Simulation summary

[MACE-MPA-0 (machine-learned potential)] Zn5Cd2S6Te (R3m), neutral Cu interstitial, 42-atom supercell, elemental reference states: E_f = 1.19 eV
[HSE06] InZr4Sc (C2/m), Hf substituting for Sc, 1 out of 6: electronic density of states near the Fermi level (within about 0.4 eV) = 0.759 states/eV per atom
[rMS-RPBEl] Co3MoSiGe3 (P1) (remark: doubtful: it includes the strain energy of another functional's geometry): ΔH_mix relative to MoCo3Si4 (R3) and MoCo3Ge4 (R3) = 24.79 meV atom⁻¹
[r2SCAN-L] Ni2La2SrBaO8 (Amm2) (remark: doubtful: it includes the strain energy of another functional's geometry): formation energy from the elements = -2.55 eV/atom
[SCAN+rVV10] chalcopyrite AgGaSe2 (I-42d): calculated largest energy gap near the Fermi level = 0.651 eV, calculated E_LUMO − E_HOMO = 0.651 eV; vs experiment: band gap = 1.83 eV
[r2SCAN] Fe5Ga3N (I4mm) (remark: doubtful: it includes the strain energy of another functional's geometry): ΔH_mix relative to Fe8N (I4/mmm) and Ga8N (I4/mmm) = 29.32 meV atom⁻¹
[PBEsol] IrCr2 (Fd-3m), neutral vacant Ir site, supercell size: 24 atoms, chemical potential limit: Ir-rich: E_f = 3.87 eV
[vdW-DF3-opt2] AlGa4N3P2 (100) (C2), 7.7 Å thick (remark: doubtful: the cells may differ in a second way, such as a distortion that only some of them made, so their differences needn't come from the stated change): ionisation energy = 5.60 eV
[r2SCAN] AuBi (Fm-3m), (110) surface, 6.2 Å film: average nearest-neighbor distance = 2.848 angstrom, z_max − z_min of the slab's atomic positions = 3.974 angstrom, shortest interatomic distance = 2.819 angstrom
[r2SCAN+rVV10] ZnSr2O3 (Immm), neutral vacant Zn site, cell size N_atoms = 30: cell spin magnetic moment = 2 Bohr magnetons, largest atomic spin magnetic moment = 0.241 Bohr magnetons
[PBEsol+DMFT] CoMoTa2 (110) (P4/mmm), 4.5 Å thick: calculated E_gap = 0.00 eV
[HSE06] Au12Ge (001) (Im-3), 11.5 Å thick: calculated E_gap = 0.00 eV
[PBEsol] BaGeAs (P-6m2) (remark: without LO-TO splitting): maximum zone-center phonon frequency (no LO-TO splitting) = 177 cm-1
[PBEsol] AgHfSc (001) (Pnma), 12.0 Å thick: surface energy = 2.20 J/m2
[PBEsol+DMFT] perovskite RuYO3: maximum dynamically screened moment of a d shell in the paramagnetic state = 0.820 Bohr magnetons, highest instantaneous on-site magnetic moment of the d electrons = 1.417 Bohr magnetons
[r2SCAN+D4] InGa3TeSe3 (Cm), sheet, 2 layers: conduction-band effective mass = 0.16 m0